Simulation summary

Within DFT (PBEsol), mcbirneyite (Cu3V2O8) is found to have a density of states within about 0.4 eV of the Fermi level of 0.319 states/eV per atom, a spin polarisation near the Fermi level of -37.36 % and a largest spin moment on one atom of 0.505 μB.